Calculated properties

The reaction BH3(g) + H* → BH2* + H2(g) (exchange with a surface group; the two bonds swap partners) at a surface Ge atom on Ge(001)-2x1:H (in-plane supercell area 2.56 nm²) was studied in RPBE//r2SCAN+rVV10 (remark: not checked against measurements), where its net reaction energy including product desorption, from separated reactants to separated products equals 0.02 eV.

Within rev-vdW-DF2, the surface reaction SiCl2CH3_ads → CH3_ads + SiCl2_ads at the Ni/Si-terminated (111) surface of NiSi (remark: not checked against measurements) is found to have a ΔE_rxn (species adsorbed separately) of -0.43 eV.

the reaction H2* + Cl* → HCl* + H* on Si-terminated C49-TiSi2(021) (axes a < c < b) was studied in RPBE//rev-vdW-DF2 (remark: not checked against measurements), where its ΔE_rxn (species adsorbed separately) equals 0.74 eV.

the reaction cyclo[CH2CH2CHCHCH]* → CpH* + H* on Si-terminated MnP-type RhSi(011) (axes b < a < c) was studied in rev-vdW-DF2 (remark: not checked against measurements), where its ΔE_rxn (species adsorbed separately) equals -0.06 eV.

The reaction OH* + PhCOOH → C7H5O2* + H2O (PhCOOH = benzoic acid) on amorphous Al2O3 surface bearing 7.2 OH groups per nm² (in-plane cell area 1.11 nm²) was studied in optB88-vdW//r2SCAN+rVV10 (remark: not checked against measurements; one patch of a glass that a learned potential made; other bonds change too; the slab has a lower form), where its net reaction energy with reactants and products at infinite separation equals -0.83 eV and its desorption energy of the gaseous by-product equals 0.43 eV.

The reaction [C2H5S]* + Ru(tmm)(CO)3 → [C2H5S]Ru(tmm)(CO)2* + CO (Ru(tmm)(CO)3 = tricarbonyl(trimethylenemethane)ruthenium) at a full inhibitor layer of ethanethiol (bound by EtSH → C2H5S* + ½ H2; 5.0 per nm²), less one molecule per cell, on pristine TiN(100) (in-plane cell area 1.78 nm²) was studied in optB88-vdW//r2SCAN+rVV10 (remark: not checked against measurements; the separated products may be too high), where its net reaction energy with reactants and products at infinite separation equals 0.29 eV.

Within RPBE//rev-vdW-DF2, CHCCHCHCHC* → CCHCHCHC* + CH* on Ru/Si-terminated RuSi(110) with the CsCl structure (remark: not checked against measurements) is found to have a ΔE_rxn (species adsorbed separately) of 0.78 eV.

Within RPBE//rev-vdW-DF2, the reaction PF* → F* + P* on Mo/N-terminated β-Mo2N(001) (remark: not checked against measurements) is found to have a ΔE_rxn (species adsorbed separately) of -1.14 eV.